Computed values

When a complex of a Ge dopant on a Si site and a B dopant on a Si site (GeSi–BSi) in alpha-quartz SiO$_{2}$ (P3$_{2}$21) (charge +1, spin 1, about C1 symmetry, nucleus: B with 4 O at 1.41 to 1.46 Å, part of the defect, 1.46 Å from the atom with the most spin) is calculated with DD-PBE0 on HSE06 geometries (remark: HSE06, which gave the structure, may spread the hole too far), the isotropic component of the boron-11 hyperfine interaction is -22.4 MHz, the b(¹¹B) (A∥ = a + 2b) is 1.24 MHz, the e²qQ/h for ¹¹B is -0.87 MHz and the ∫(ρ↑ − ρ↓) dV over the atom's Voronoi cell is -0.044 electrons. We ran RPBE//rev-vdW-DF2 on the reaction MoCl4(g) + 2 CH3OH(g) → Mo(s) + 2 HCHO(g) + 4 HCl(g) (remark: this method missed its lab check, putting depositions too far uphill) and found that its electronic energy change of the reaction, ΔE is 2.85 eV, its reaction free energy ΔG(T = 200 °C, p$_{i}$ = 1 bar for each gas) is 0.57 eV, its reaction free energy ΔG(T = 300 °C, p$_{i}$ = 1 bar for each gas) is 0.20 eV and its reaction free energy ΔG(T = 400 °C, p$_{i}$ = 1 bar for each gas) is -0.17 eV. We ran ωB97X-D3(BJ) on gaseous SnMe(OMe)2⁺ (singlet, cation of: dimethoxo(methyl)tin) and found that its energy of zero-point vibrations is 3.284 eV. We ran B2GP-PLYP-D3(BJ)//ωB97X-D3(BJ) on the gas-phase electron-impact dissociative ionization e + Zr(OH)$_{2}$ → Zr(OH)⁺ + OH + 2e (remark: not checked against measurements; a ground state's spin is unsure) and found that its 0 K thermochemical limit for the reaction is 11.60 eV. When H$_{2}$ on the bare In$_{2}$O$_{3}$(111) surface, bixbyite structure (molecularly adsorbed at 0.56 per nm²) is calculated with ωB97M-V//r²SCAN+rVV10, the energy of adsorption, negative when adsorption is favorable is -0.15 eV. We ran r²SCAN+rVV10 on one Hf atom on a free-standing pristine PtS$_{2}$ monolayer with the octahedral 1T structure (at its energetically most favourable site) and found that its out-of-plane distance from the centre plane of the sheet is 0.33 Å, its net atomic charge of Hf from Bader analysis is 2.16 e, its Hirshfeld spin moment of Hf is 0.00 μB, its total magnetic moment is 0 μB, its shortest Hf-S distance is 2.43 Å and its shortest Hf-Pt distance is 2.51 Å. We ran HISS + transition-state theory with r²SCAN prefactors on H at an interstitial site in amorphous In-Ga oxide (In:Ga = 3:1 at. ratio) (180-atom supercell, sample 1) (remark: a learned potential made the glass; the activation energy is too high, to judge by measurements; the highest saddle's energy is only estimated) and found that its E$_{a}$ of defect diffusion in charge state +1, 100–400 °C is 1.33 eV and its log10 of the Arrhenius prefactor of the diffusivity in cm²/s for charge +1 between 100 and 400 °C is -0.9. When gaseous Os(OH)2 (name: dihydroxoosmium) is calculated with r²SCAN-D4//ωB97X-D3(BJ) (remark: not checked against measurements; a ground state's spin is unsure), the adiabatic ionization energy (AIE) is 8.02 eV. When gaseous AuBr is calculated with PBE0-D3(BJ), the d(Au-Br), centre to ligand is 2.335 Å, the IAO partial charge of the central Au atom is 0.36 e and the Bader charge of the central Au atom is 0.26 e. When the gas-phase ion-pair formation e⁻ + RhCp(CO)(N2) → RhCp(CO)⁻ + N2⁺ + e⁻ is calculated with ωB97M-V//ωB97X-D3(BJ) (remark: not checked against measurements), the 0 K thermochemical limit for the reaction is 15.45 eV. We ran r²SCAN+rVV10 on a C atom (bonded to 2 H, N and C; one of 2 alike) of intact adsorbed SiH3(NEt2) on clean Si(100)-p(2×2) surface with asymmetric dimers (coverage = 0.85/nm2) (remark: at best metastable, as a reacted form is lower) and found that its bonded C–H distance is 1.09 Å, its bonded C–N distance is 1.51 Å, its d(C–C) is 1.52 Å and its z coordinate relative to the highest non-hydrogen atom of the slab without adsorbate is 2.3 Å. We ran r²SCAN on H interstitial in amorphous In-Ga-Zn-O (In:Ga:Zn = 1:3:2) (mean of the samples) (remark: a learned potential made the glass; not checked against measurements; the RPA puts such levels lower in energy; some of its traps are shallow in r2SCAN, and may ionise in a larger cell) and found that its E$_{CBM}$ − ε(+1/-1), each charge state in its own ground-state site is -0.58 eV. When a carbon divacancy (VC–VC) in 3C-SiC (F$\bar{4}$3m) (lowest formation energy configuration for each q) is calculated with HSE06 (remark: not checked against measurements), the lowest principal elastic dipole moment at charge 0 (positive sign: defect expands the lattice) is -26.8 eV, the P$_{2}$ (q = 0), elastic dipole tensor eigenvalue with P$_{1}$ ≤ P$_{2}$ ≤ P$_{3}$ (positive for expansion) is 3.4 eV and the P$_{1}$ in the 0 charge state (elastic dipole principal values ordered P$_{1}$ ≥ P$_{2}$ ≥ P$_{3}$, positive for dilatation of the crystal) is 12.6 eV. When TaCl$_{5}$ on θ = 0.25 ML O (fcc hollows, 2×2) on Ir(111) (coverage 0.98 per nm², reacted: split into TaCl4 (on Ir and O) and Cl (on Ir), 1 Ta-Cl bond opened) is calculated with rev-vdW-DF2 (remark: not checked against measurements; other products may be lower), the energy of reactive adsorption from the gas phase, negative for exothermic adsorption is -3.04 eV. We ran r²SCAN on C-for-Si substitution at the (011) twin boundary of MnP-structure NiSi (boundary loaded with 1.51 solute atoms per nm²) and found that its minimum C-Ni distance is 1.94 Å, its C solute Bader net charge is -0.74 e and its additional expansion perpendicular to the boundary plane vs. the clean boundary is -0.09 Å. When the gas-phase reaction GeCl3(iPr-amd) → GeCl3 + iPr-amd (iPr-amd: N,N'-diisopropylacetamidinato) is calculated with a collision-limit estimate on PBE0-D3(BJ) (remark: not checked against measurements), the log10 of the upper limit to the high-pressure-limit rate constant (s⁻¹) at 200 °C is -13.3, the log10 of the upper limit to the high-pressure-limit rate constant (s⁻¹) at 300 °C is -7.3 and the log10 of the upper limit to the high-pressure-limit rate constant (s⁻¹) at 400 °C is -3.1. We ran PBEsol ΔSCF on r²SCAN+rVV10 geometries on a surface Zn atom (bonded to 3 O, and to Cl of the adsorbate; 2.7 Å below the adsorbate-free surface's top heavy atom) beside intact adsorbed BCl3 on pristine am-InGaZnO$_{4}$ surface (coverage = 0.86/nm2) (remark: its lab check passed, but had no case like this; one small patch, and a learned potential made the glass; partly dissociated, with a bond stretched by over 18%; at best metastable, as a reacted form is lower) and found that its XPS chemical shift of Zn 2p3/2 from the substrate component is 0.24 eV. We ran ωB97M-V/SMD//B3LYP-D4 on the aqueous cleavage of the Ge-Ge bond of Ge(OGeH3)3-GeH3 (a cluster model of germanium under its native oxide) by water (associative pathway in pure water, 3 extra explicit H2O) (remark: this method missed its lab check; ωB97M-V's barriers for Ge and SiGe are far above those from measured etch rates) and found that its Gibbs energy of activation at 25 °C taken as the largest increase from the reactants or any preceding minimum is 155.4 kJ mol⁻¹ and its log10 of the Eyring rate constant per bond (s⁻¹) in pure water at 25 °C is -14.4. When the reaction ring-C5* → CCCCC* on Ru(10-15) (ring-C5: a ring of bare carbon atoms) is calculated with r²SCAN+rVV10//rev-vdW-DF2 (remark: the same calculation in rev-vdW-DF2 missed its lab check), the intrinsic activation energy of the surface step, from the adsorbed reactant is 0.16 eV. We ran HSE06 on La$_{i}$ diffusion in GaAs (path: the lowest for long-range travel, charge +3) and found that its migration energy barrier is 1.30 eV. When the reaction in which HOCl in water oxidizes the germanium–silicon bond of the SiGe model cluster Ge(SiH$_{3}$)(OH)$_{2}$-SiH$_{3}$ (reactants plus 3 explicit H2O, etchant conc. 1 M, multistep oxidative route) is calculated with ωB97M-V/C-PCM//B3LYP-D4 (remark: this method missed its lab check; in ωB97M-V/SMD it lies below a neighboring minimum, so is no barrier from that side), the Gibbs free energy change from the isolated reactants to the second transition state (hydrogen transfer) at 25 °C is 38.1 kJ mol⁻¹. When the gas-phase reaction MoO2Br2 + Si(OH)3(Si(OH)3) → Mo(OSi(OH)3)2Br2 (second reactant: a molecular model of an oxygen vacancy, which is an Si-Si bond; surface modeled: silica) is calculated with ωB97X-D3(BJ) (remark: the new group bends back onto the metal, which a surface may not allow), the reaction entropy ΔS$_{r}$ (298 K, 1 bar) is -201.4 J/(mol K) and the zero-point energy correction to the reaction enthalpy is 11.6 kJ mol⁻¹. We ran r²SCAN molecular dynamics on the Al recoil in Al$_{2}$O$_{3}$ (corundum, PKA CN = 6 (O), N = 190 atoms, T = 0 K, impulse ~3° off a ligand→PKA vector and 14° off a PKA→ligand vector, polar angle 61° from c, impact parameter b = 0.5 Å for the O atom 1.9 Å ahead, one MD run with E$_{PKA}$ = 29.7 eV) and found that its distance of the primary knock-on atom (PKA) from its initial position at 37.24 fs is 1.85 Å, its distance of the primary knock-on atom (PKA) from its initial position at 55.49 fs is 1.80 Å, its distance of the primary knock-on atom (PKA) from its initial position at 81.74 fs is 1.53 Å, its distance of the primary knock-on atom (PKA) from its initial position at 120.12 fs is 0.50 Å, its distance of the primary knock-on atom (PKA) from its initial position at 181.27 fs is 0.25 Å and its distance of the primary knock-on atom (PKA) from its initial position at 270.56 fs is 0.06 Å. When an extra Ru atom in amorphous silicon oxycarbide with 9% C and no H (charge 0, mean over cells' lowest sites) is calculated with DD-PBE0 on r²SCAN geometries (remark: not checked against measurements; the glass is a bond-switching model), the solution energy relative to an isolated Ru atom is -1.73 eV.